crystal  case  method  remark  step dipole moment per repeat unit (positive when it reduces the work function) [D]
nickel silicide (NiSi₂)  A step (close-packed, with a square microfacet) on the (111) surface, unreconstructed fluorite lattice, single-height step modelled by a stepped (335) surface, terraces 12.1 Å across capped by a whole Si-Ni-Si triple layer, third most favourable edge in PBEsol with chemical potentials halfway between their limits, 4-coordinate Ni as the most undercoordinated atom, 1 Si atom missing per repeat compared with the bulk and terraces  LDA on rescaled PBEsol geometries  rough, as it depends on the slab's thickness; such dipoles came out smaller than the few measured ones  0.014